Hg₂Zn₃Te₃Se₂ (Cm, no. 8) by PBE0 -> calculated E_gap 0.85 eV
Cd₄MgZnSe₂Te₄ (P3m1, no. 156) by PET-OMAD-S (machine-learned potential) -> mean atomic volume 30.8 Å³/atom